Calculated properties

| Crystal | System | Theory | Result |
|---|---|---|---|
| the first transition state in the aqueous oxidation of the Si-Sb bond of SiH2(OH)-SbH2 (a cluster model of antimony-doped silicon) by H2O2 with NH3 | 3 further explicit waters, etchant at 1 mol/L, its parts already together, multistep oxidation; at this point: Si-O forms | B3LYP-D4/C-PCM | interatomic distance r(Si-Sb) for the bond to the departing group 2.619 Å; imaginary frequency magnitude 108 cm^-1; incipient Si–O bond length 2.295 Å; ∠(incoming group···central atom–leaving group) 79 degrees |
| the first intermediate in the aqueous oxidation of the Si-Sb bond of SiH2(OH)-SbH2 (a cluster model of antimony-doped silicon) by H2O2 with F⁻ | 3 further explicit waters, etchant at 1 mol/L, its parts already together, multistep oxidation; at this point: adduct | B3LYP-D4/C-PCM | interatomic distance r(Si-Sb) for the bond to the departing group 2.797 Å |